DFT results

When a neutral missing Ge atom (v_Ge) (site 2 of 3) in Ge3SeSnTe3 (#6) (32-atom supercell, elemental reference states) is calculated with PBEsol, the formation enthalpy is 0.38 eV.
We ran r2SCAN+D3(BJ) on a neutral Te-on-Ga antisite (Te_Ga) in Ga2Te5 (#12) (35-site supercell, μ_Te at the Te-rich limit) and found that its formation enthalpy is 1.12 eV.
When a neutral missing In atom (v_In) (site 3 of 3) in As2In5Sb3 (#12) (30-atom supercell, elemental reference states) is calculated with PBEsol, the formation enthalpy is 0.66 eV.
When a neutral Cd-on-Te antisite in Cd3S2Te (P3m1) (24-atom cell, from the pure elements) is calculated with SevenNet-0+D3(BJ) (machine-learned potential), the formation enthalpy is 1.58 eV.
We ran HSE06 on a neutral B interstitial in ZrCu3 (C2/m) (36-atom cell, Cu-rich) (remark: doubtful: it includes the strain energy of another functional's geometry) and found that its formation enthalpy is 0.58 eV.
We ran PBEsol on a neutral missing Pd atom (v_Pd) (site 2 of 4) in Pd13Tl9 (#164) (44-site supercell, μ_Tl at the Tl-rich limit) and found that its formation enthalpy is 0.55 eV.
When a neutral missing Ni atom (v_Ni) in BNi2Pt (#63) (24-atom supercell, elemental reference states) is calculated with HSE06 (remark: doubtful: it includes the strain energy of another functional's geometry), the formation enthalpy is 1.07 eV.
We ran PBEsol on a neutral missing Hf atom (Va_Hf) in C4Hf3V (#221) (32-atom supercell, elemental reference states) and found that its formation enthalpy is 7.88 eV.
When the neutral vanadium self-interstitial in Ag3S3SeV (#160) (32-atom supercell, elemental reference states) is calculated with r2SCAN (remark: doubtful: it includes the strain energy of another functional's geometry), the formation enthalpy is 0.53 eV.
We ran r2SCAN on a neutral S-on-Pd antisite (S_Pd) (6-fold site) in Pd3S4 (#227) (56-site supercell, μ_S at the S-rich limit) and found that its formation enthalpy is 1.77 eV.
We ran r2SCAN on a neutral missing In atom (v_In) (site 3 of 6) in a sheet of Ga2In6Se7Te (32-atom supercell, elemental reference states) and found that its formation enthalpy is 2.46 eV.
We ran r2SCAN+rVV10 on a neutral missing Ni atom (v_Ni) (site 1 of 2) in La4Ni3Sb8 (#42) (30-atom supercell, elemental reference states) and found that its formation enthalpy is 0.34 eV.
We ran AM05 on a neutral missing O atom (v_O) in LaMo2O8Rb (#126) (24-atom supercell, elemental reference states) (remark: doubtful: it includes the strain energy of another functional's geometry) and found that its formation enthalpy is 5.07 eV.
We ran PET-MAD-S 1.6 (machine-learned potential) on a neutral W-on-Mo antisite (W_Mo) in MoN3W2 (#187) (24-atom supercell, elemental reference states) and found that its formation enthalpy is 0.58 eV.
When a neutral missing Rb atom (v_Rb) in KO6RbU2 (#225) (40-atom supercell, elemental reference states) is calculated with r2SCAN, the formation enthalpy is 3.08 eV.
When the neutral Nb self-interstitial (Nb_i) in C3Nb2VW (#160) (28-atom supercell, elemental reference states) is calculated with HSE06 (remark: doubtful: it includes the strain energy of another functional's geometry), the formation enthalpy is 3.71 eV.